First-principles data

We ran r2SCAN meta-GGA on interstitial oxygen in amorphous InGaZnO4 quenched at 270 K/ps (at a site where it rests at charge 0 as a peroxide ion, with O bonded to Zn at 2.00 Å, In at 2.09 Å, and O bonded to In at 2.12 Å, Zn at 2.27 Å, Zn at 2.32 Å, Fermi level at the conduction band minimum, against ½O2) (remark: a learned potential made the glass; not checked against measurements, and a related check on crystals missed; one site in one model; includes a lasting rearrangement of the glass) and found that its formation energy (charge -2) is -1.59 eV.
We ran r2SCAN+rVV10 on the etch step (*Ge)(*GeH)2GeF + HF(g) + NH3(g) → (*GeH)2GeF2 + *GeH + NH3(g) (HF breaking the Ge-Ge back bond, with NH3 as the proton's relay) on Ge(110), with one H on each top Ge atom (1.36 nm² cell) and found that its change in the cell's outward dipole (after the step, with any gaseous product gone, from the surface before the step) is -0.27 e Å.
We ran HSE06 hybrid DFT on a W-on-Hf substitution in hafnium zirconium oxide HfZrO4 (Pc) (polar orthorhombic phase, Hf and Zr in alternate (001) planes, charge +1, spin 1/2, about C1 symmetry, nucleus: Zr with 7 O at 2.02 to 2.27 Å, 3.42 Å from the atom with the most spin) and found that its net spin on the atom (in its Voronoi cell) is 0.007 electrons, its net s spin on the atom (in its PAW sphere) is 0.002 electrons and its net d spin on the atom (in its PAW sphere) is 0.005 electrons.
When the etch step (*Si)(*SiH)2Si(OCH3) + H2O(g) → (*Si)(*SiH)Si(OCH3)(OH) + *SiH2 (H2O breaking the Si-Si chain bond) on hydrogen-terminated silicon (110) with one Si-H bond per top-layer atom (A_cell = 1.25 nm²) is calculated with HSE06-D3(BJ)//r2SCAN+rVV10 (remark: not checked against measurements), the adsorption energy before reaction (negative if bound) is -0.19 eV, the reaction energy (from the separated reactants to the product) is 0.40 eV and the reaction energy (from the separated reactants to the product, at the best site found) is 0.32 eV.
When a Sb-on-Zr substitution in zirconium nitride ZrN (Fm-3m) (Δμ_i ≤ 0 and vacancy E_f ≥ 0 as the only bounds on the rich limits, no limits from other compounds) is calculated with PBEsol on r2SCAN geometries (remark: not checked against measurements), the solution energy (Zr-rich, Sb from bulk Sb) is 6.45 eV and the solution energy (N-rich, Sb from bulk Sb) is 3.47 eV.
We ran LAK on r2SCAN geometries on an O atom (bonded to 2 In and 2 Zn; 3.19 Å from the defect) at interstitial H (charge -1; as H on metal; nearest metals In at 1.8 Å, In at 1.9 Å, In at 3.0 Å, In at 3.4 Å and Zn at 3.7 Å) in amorphous oxide of In and Zn in the atomic ratio 2:1 (remark: such values missed their lab check; a learned potential made the glass; usually not the lowest form at this charge; includes a lasting rearrangement of the glass) and found that its quadrupole coupling C_Q of ¹⁷O is 1.57 MHz.
We ran RPBE//rev-vdW-DF2 on Ir(Me-amd)(CO)2 adsorbed on Ir(111) precovered with 23.0 B per nm² (1.61 nm² cell, Me-amd: N,N'-dimethylacetamidinate) (remark: the same calculation in rev-vdW-DF2 missed its lab check on clean surfaces; the layer has a lower arrangement that the search missed; the search may have missed a lower arrangement of the layer) and found that its adsorption energy (negative if bound) is -1.32 eV.
We ran transition-state theory on r2SCAN+rVV10 on the reaction Si-O + H2S → Si-SH + H-O of one molecule with one Si-O bond in Si30C10O55H30 model of organosilicate glass (SiCOH) with a methyl-to-silicon ratio of 1:3 (one typical bond, r = 1.62 Å, θ(Si–O–Si) = 137°, nearest neighbors of attacked Si: 4 O, of leaving O: 2 Si) (remark: not checked against measurements; the glass is a bond-switching model; rough, as the saddle's unstable mode wasn't resolved; the attacked bond doesn't fully break; no tunnelling or back reaction) and found that its log10 of the prefactor in s⁻¹ (including the zero-point term, 25 °C) is 12.4, its log10 of the rate constant in s⁻¹ (once the molecule is beside the bond, 400 °C) is -2.4, its log10 of the rate per bond in s⁻¹ (in equilibrium with the gas at 1 bar, 400 °C) is -9.7, its log10 of the prefactor in s⁻¹ (including the zero-point term, 400 °C) is 12.0, its log10 of the rate constant in s⁻¹ (once the molecule is beside the bond, 900 °C) is 3.6 and its log10 of the rate per bond in s⁻¹ (in equilibrium with the gas at 1 bar, 900 °C) is -3.4.
We ran ωB97M-V//ωB97X-D3(BJ) on the gas-phase protolysis Al(CH3)ClI + HI → AlClI2 + CH4 and found that its Eckart tunneling factor at the highest transition state (100 °C) is 1.6, its Eckart tunneling factor at the highest transition state (200 °C) is 1.3, its Eckart tunneling factor at the highest transition state (300 °C) is 1.2 and its Eckart tunneling factor at the highest transition state (400 °C) is 1.1.
When F on O's site next to N on O's site in ZrSiO4 (I41/amd) (charge +1, spin 1/2, about Cs symmetry, nucleus: O with 1 Si at 1.63 Å and 2 Zr at 2.12 to 2.30 Å, 2.78 Å from the atom with the most spin, mean of 2 alike) is calculated with r2SCAN on HSE06 geometries (remark: in a test radical the isotropic part was over 25% off the all-electron value), the isotropic ¹⁷O hyperfine coupling a is -11.5 MHz and the axial ¹⁷O hyperfine coupling b (A∥ = a + 2b) is -5.13 MHz.
We ran RPBE//rev-vdW-DF2 on the reaction Si3H8* → SiH3SiH2* + SiH3* on Si-terminated tetragonal WSi2(112) precovered with 14.5 Si per nm² (1.24 nm² cell) (remark: an adsorbed state may be short-lived; the surface itself rearranges; the layer rearranges into a lower form than its reference; the search may have missed a lower arrangement of the layer) and found that its reverse activation barrier from the separately adsorbed products is 2.59 eV.
When polar orthorhombic (Pca21) ZrO2 with C on 1.56% of the anion sites and compensating vacancies on 1.56% of the O sites (stress-free, Zr32CO62 cell, uniform polarization reversal through the tetragonal structure) is calculated with DFT-LDA (remark: not checked against measurements), the switching barrier is 13.4 meV per formula unit, the energy of the reversed state relative to the start, with the dopants left in place is -0.1 meV per formula unit and the spontaneous polarization (half the charge switched along c) is 48.4 μC/cm².
We ran PBE0-D3(BJ)/SMD//B3LYP-D4 on the aqueous TaO(OH)2-OTaO(OH)2 + HF reaction (Ta–O cleavage, Ta2O5 cluster model) (4 extra explicit H2O, [etchant] = 1 M, incoming ligand coordinates to the metal first) (remark: this method missed its lab check; the change with temperature is unreliable; the vibrations don't confirm a saddle; the metal has fewer neighbors than in many solids, so may react far more easily than its film; the metal may hold too few waters; ωB97M-V's barriers on metals are below measured ones; forms with a further bridge, which can be much lower, were left out) and found that its log10 of the Eyring rate per bond in s⁻¹ (80 °C, 1 mol/L of etchant) is 3.8.
We ran r2SCAN+rVV10 + harmonic transition-state theory on rescaled rev-vdW-DF2 geometries and vibrations on N migration (inward) at ScSi(010) (Sc termination) (c < a < b, 5.2 N nm⁻² adsorbed layer with 3 atoms per cell, most weakly bound atom from its lowest-energy site on the surface to its lowest-energy site at depth 0 to 2.15 Å, other atoms of the layer left on the surface) (remark: not checked against measurements; a lower route may have been missed) and found that its log10 of the rate constant in s⁻¹ (200 °C) is 6.9, its log10 of the rate constant in s⁻¹ (300 °C) is 7.9 and its log10 of the rate constant in s⁻¹ (400 °C) is 8.6.
When the H-transfer step from adsorbed CH3CH to the Rh(100) surface, CH3CH* → CH3C* + H* is calculated with harmonic transition-state theory on optB88-vdW//rev-vdW-DF2 (remark: the same calculation in rev-vdW-DF2 missed its lab check on barriers), the log10 of the forward rate constant in s⁻¹ (200 °C) is 12.7, the log10 of the forward rate constant in s⁻¹ (300 °C) is 12.7, the log10 of the forward rate constant in s⁻¹ (400 °C) is 12.8 and the log10 of the backward rate constant in s⁻¹ (300 °C, per site at unit coverages) is 4.8.
When the reaction NiBr2* → Ni vacancy + NiBr2(g) at a top Ni atom (originally bonded to 5 F) on NiF2(110) (1.20 nm² cell) is calculated with HSE06-D3(BJ)//r2SCAN+rVV10 (remark: not checked against measurements), the desorption energy of the etch product is 4.25 eV.